First-principles data

According to r2SCAN meta-GGA, Ta3V3N10 [Amm2] (+0.5% biaxial strain in the (001) plane) has an orientationally averaged effective hole mass (harmonic average) of 0.480 m_e, an E_strain of 0.535 meV atom⁻¹ and a mean in-plane normal stress in the tension-positive convention of 1.743 GPa.